Formula	Space group	System	Theory	Result
ReWMo2Se8	Imm2	-	rev-vdW-DF2	volume 20.5 Å³/atom
Zr3Ni4Si3Ge	Imm2	-	r²SCAN	volume 14.3 Å³/atom
Ir8Ni	I4/mmm	+2% (110) biaxial strain, out-of-plane dimension fixed	SevenNet-l3i5 (machine-learned potential)	energy relative to the unstrained cell 23.67 meV/atom; mean in-plane stress, positive in tension 12.65 GPa
ordered RbZn0.5Cd0.5As	P-4m2	cell parameters taken from Cs2ZnCdAs2	M11-L	calculated smallest direct gap 0.233 eV
La2Fe2CoPtB4	C222	-0.75% uniaxial strain along [001]	r²SCAN	lattice constant a 5.258 Å; lattice constant b 10.24 Å; lattice constant c 5.216 Å; density 8.121 g/cm³; mean distance to the nearest neighbour 2.195 Å; shortest distance from B to its first shell of neighbours 1.933 Å
ZrMnO4	P21/c	-	HSE	calculated band gap 2.32 eV
BaSi4O9	C2	-	GGA-PBEsol	electron effective mass 0.58 m_e
MnFe6Ge6	P6/mmm	-1% uniaxial strain along [11-20]	GGA-PBEsol	magnetic moment 0.93 μB/atom
ThTeF2	Pmmn	-	mTASK	hole mass (harmonic mean over directions) 0.447 m_e
ordered In0.4Ga0.6P	Cm	uniaxial [010] strain of +2.4%, laterally clamped	GFN1-xTB (tight binding)	energy relative to the unstrained cell 4.956 meV/atom; uniaxial stress, positive in tension 2.755 GPa
MoWTiHf2N5	Imm2	-	r²SCAN	density of states within about 0.2 eV of the Fermi level 0.347 states/eV per atom
MoMnAs	P4/nmm	+1.5% [100] uniaxial strain	PET-OMat-S (machine-learned potential)	volume 15.7 Å³/atom